r²SCAN+rVV10 gives NF₃/Al(111), clean surface (molecular adsorption, coverage 0.91 nm⁻²) (remark: at best metastable, as a reacted form is lower in r2SCAN+rVV10) a work function shift upon adsorption of -0.13 eV. rev-vdW-DF2 predicts that CHC adsorbed on Al-terminated Al₃Ti(110) precovered with 10.7 C per nm² (slab cell with a surface area of 1.4 nm²) (remark: the surface itself rearranges; the layer rearranges into a higher form than its reference, and a lower one may exist; the layer has a lower arrangement that the search missed; may include a further rebuilding of the surface) has an adsorbate-induced work function change of -0.10 eV and a harmonic ν_max of the adsorbate of 3025 cm⁻¹. rev-vdW-DF2 predicts that CH₃NC(CH₂)NCH₃ adsorbed on Si-terminated CoSi₂(111) precovered with 5.4 Cl per nm² (slab cell with a surface area of 1.12 nm²) (remark: the surface itself rearranges; the layer rearranges into a lower form than its reference) has an adsorbate-induced work function change of -0.57 eV. rev-vdW-DF2 predicts that adsorbed SiH₃CH₃ on the silicon-terminated (111) surface of C54-phase TiSi₂ already bearing 17.6 titanium adatoms per square nanometer (slab cell with a surface area of 1.36 nm²) (remark: the program warned about an electronic state; an adsorbed state may be short-lived; it may split as it lands) has an adsorbate-induced work function change of 0.00 eV and a harmonic ν_max of the adsorbate of 3018 cm⁻¹.